First-principles data

| crystal | space group | system | method | remark | result |
|---|---|---|---|---|---|
| ordered HfS0.5Se1.5 | P2_1/m | free-standing 2D crystal, 2 layers thick | r²SCAN+D3(BJ) | doubtful | mean electron effective mass 0.40 electron masses |
| Sc3GeTe2 | C2/c | (010) surface, 6.0 Å film | PET-OMat-S (machine-learned potential) | - | surface energy 1.23 J/m² |
| cadmium carbodiimide (1 1 0) surface | I-42d | slab thickness = 6.9 Å | WC | - | surface energy 0.29 J/m² |
| disodium hexachloropalladate | R-3 | - | SevenNet-0+D3(BJ) (machine-learned potential) | - | lowest optical phonon at the zone centre (negative if imaginary) 45.89 cm⁻¹ |
| chromium palladium oxide (CrPd2O6) | C2/m | free-standing 2D crystal, 1L | N12 | - | net magnetic moment 0.22 μB per atom |
| GaInPSb | Cm | Al atom occupying an In lattice site (Al_{In}) (next to 1 P and 3 Sb), 1 out of 9 | r²SCAN+SOC | - | substitution energy -0.43 eV |
| Al7InAs7Sb | Cm | neutral Al-on-As antisite defect (Al_{As}) (site 1 of 7), calculated in a cell of 48 atoms | r2SCAN | doubtful: the moment doesn't fit the electron count, so bands are partly filled on this k-mesh | net spin moment of the cell 1 μB; largest spin moment on one atom 0.152 μB |
| MnGa2O4 | C2/m | (010) surface, 4.5 Å film | HISS | not the ground state | electron affinity 3.02 eV |
| Pd2Co8Ni intermetallic | C2/m | - | PBEsol | - | formation energy 0.05 eV per atom |
| Sn3Ge5SeTe7 | P1 | S atom occupying a Te lattice site (S_{Te}) (site 2 of 7), 1 out of 14 | PBEsol | - | theoretical gap between filled and empty levels 0.185 eV |
| scandium gallium telluride (Sc5Ga2Te) | Fmmm | neutral Ga vacancy defect (Vac_{Ga}), calculated in a cell of 32 atoms | r²SCAN+SOC | - | density of states within about 0.4 eV of the Fermi level 1.075 states/eV per atom |
| CrS2 | R3m | - | rVV10 | - | mean electron effective mass 1.37 electron masses |
| Sr3Ta2O8 | R-3m | - | LDA | - | theoretical band gap 4.20 eV |
| scandium zirconium sulfide (ScZr3S) | Pm-3m | - | PBEsol | - | bulk modulus 110 GPa |
| TiPo (10-10) surface | P6_3/mmc | slab thickness = 9.7 Å | HSE06 | - | work function 3.82 eV |
| Zn2Si2PSb3 | C2 | - | PBEsol | - | density 4.890 g/cm³; mean distance to the nearest neighbour 2.416 Å; lattice constant a 12.82 Å; lattice constant b 5.890 Å; lattice constant c 5.843 Å; β of the conventional cell 116.1 ° |